First-principles data

PBEsol gives CaAu2O4 (space group I41/a) (carriers: electrons, per-atom: 0.05) a critical temperature for superconductivity at an electron doping concentration of 0.05 per atom of 1.2 K, an anisotropic T_c at a doping of 0.05 electrons per atom of 2.0 K, an electron-phonon coupling constant λ at a doping of 0.05 electrons per atom of 0.42 and an Allen-Dynes logarithmic average frequency ω_ln for n-type doping of 0.05 carriers per atom of 23.3 meV.